compound  symmetry  method  remark  formation energy from the elements [eV per atom]
SrCaZn4Bi4  P2/m, No. 10  DFT-PBE  doubtful: it includes the strain energy of another functional's geometry  -0.3